Computed values

Within transition-state theory on ωB97M-V//r2SCAN+rVV10, the etch step (*Si)2(*SiH)SiCl + HCl(g) → (*Si)(*SiH)SiCl2 + *SiH (HCl breaking the Si-Si back bond) on Si(100)-(2×1) passivated with one H per dimer atom (two per dimer) (1.18 nm² supercell) (remark: r2SCAN+rVV10 missed its lab check on barriers; other bonds change too) is found to have a log10 r (r in s⁻¹ per free site) from the gas phase at 1 Torr, 25 °C of -22.9, a log10 r (r in s⁻¹ per free site) from the gas phase at 1 Torr, 250 °C of -11.8, a log10 r (r in s⁻¹ per free site) from the gas phase at 1 Torr, 600 °C of -5.8, a log10 of the unimolecular rate constant in s⁻¹ at 25 °C, adsorbed state to transition state of -16.3 and a log10 of the unimolecular rate constant in s⁻¹ at 250 °C, adsorbed state to transition state of -4.1.

The ligand transfer F* + Hacac → acac* + HF, which hands acac to a top Si atom (originally bonded to 3 O and 1 F) on crystalline SiO2 in the α-cristobalite form, (101) face, with 4.9 F atoms/nm² (1.63 nm² supercell) was studied in transition-state theory on RPBE//r2SCAN+rVV10 (remark: r2SCAN+rVV10 missed its lab check on barriers; the products lie above the transition state), where its log10 r (r in s⁻¹ per free site) from the gas phase at 1 Torr, 150 °C equals -19.3, its log10 r (r in s⁻¹ per free site) from the gas phase at 1 Torr, 250 °C equals -15.7 and its log10 r (r in s⁻¹ per free site) from the gas phase at 1 Torr, 350 °C equals -13.2.

Within transition-state theory on rev-vdW-DF2//r2SCAN+rVV10, the reaction Ge2H6(g) + H* → GeH3* + GeH4(g) (exchange with a surface group; the molecule's Ge atom gives one of its own H atoms to the leaving group, and takes the surface's) at a surface Si atom on H-covered Si0.5Ge0.5(001)-2×1, strained to the lattice of Si (−2.0%) (2.36 nm² cell) (remark: not checked against measurements; a lower path may exist; one random arrangement of the alloy) is found to have a log10 r (r in s⁻¹ per free site), from the gas phase at 1 Torr and 400 °C of -7.5, a log10 r (r in s⁻¹ per free site), from the gas phase at 1 Torr and 600 °C of -5.1, a log10 r (r in s⁻¹ per free site), from the gas phase at 1 Torr and 800 °C of -3.5, a log10 r (r in s⁻¹ per free site), from the gas phase at 1 Torr and 1000 °C of -2.4, a log10 of the rate coefficient in s⁻¹ for crossing the barrier out of the adsorbed state at 400 °C of 1.3 and a log10 of the rate coefficient in s⁻¹ for crossing the barrier out of the adsorbed state at 600 °C of 4.1.